Within PBE0-D3(BJ)//ωB97X-D3(BJ), gaseous VCl3(NiPr2)⁻ (triplet, anion of: trichloro(diisopropylamido)vanadium) (remark: the singlet is spin-contaminated, so the true gap is probably about twice this) is found to have a singlet–triplet electronic energy gap (E_S − E_T) of 0.52 eV.
gaseous Ni(OH)(iPr-amd) (name: (N,N'-diisopropylacetamidinato)(hydroxo)nickel) was studied in ωB97M-V//ωB97X-D3(BJ) (remark: the singlet is spin-contaminated, so the true gap may differ much), where its singlet–triplet electronic energy gap (E_S − E_T) equals 0.36 eV.